amorphous InGaZnO<sub>4</sub>, O atom (bonded to 2 In, 1 Ga and 1 Zn; 3.26 Å from the defect) at an O vacancy holding one H (charge -1; as H on metal; the missing O was bonded to 1 In, 1 Ga and 1 Zn; nearest metals In at 1.6 Å, Ga at 1.7 Å, Zn at 2.5 Å, Zn at 2.7 Å and Ga at 3.7 Å); HSE06 on r²SCAN geometries (remark: such values missed their lab check; a learned potential made the glass; metals trap two of the electrons, and in HSE06 such forms are almost never as stable as charge +1); quadrupole coupling C_Q of ¹⁷O: 3.85 MHz